Computed values

amorphous InGaZnO4, O atom (bonded to 1 In, 2 Ga and 1 Zn; to 1 In and 2 Ga without the defect; 3.56 Å from the defect) at an O vacancy (charge 0; the missing O was bonded to 3 In and 1 Zn; nearest metals In at 1.7 Å, Zn at 1.7 Å, In at 2.3 Å, In at 2.6 Å and Ga at 3.6 Å) by HSE06 on r²SCAN geometries (remark: such values missed their lab check; a learned potential made the glass) => ¹⁷O QCC (C_Q) 3.86 MHz